DFT results

Formula, Space group, Functional, Total DOS at the Fermi energy [per eV per atom]
tetragonal GdSnTe, #129, DFT (r2SCAN), 0.453